Calculated properties

DFT-LDA run on tetragonal Ru2CrV (P4/mmm) (remark: doubtful: it includes the strain energy of another functional's geometry) finished: excess enthalpy over a mechanical mixture of Pm-3m VRu and Pm-3m CrRu = -13.20 meV/atom